DFT results

Formula, Space group, System, Method, Result
Ba2Ta2O7 (barium tantalum oxide), Cmcm, "K_Ba (12-fold site), 1 in 8", HISS, theoretical largest spacing between adjacent energy levels near the Fermi level 4.905 eV; theoretical energy gap between occupied and unoccupied states 0.000 eV; net magnetic moment of the simulation cell (spin only) 1 μ_B; largest local spin magnetic moment μ_spin 0.092 μ_B
intermetallic TiV(0 0 1) slab, P4/nmm, 6.4 Å film, DFT (PBEsol), density of states within about 0.2 eV of the Fermi energy 1.166 states/eV per atom